Calculated properties

At the rev-vdW-DF2 level, B2NAs [P-3m1] shows a mean atomic volume of 11.6 Å^3/atom.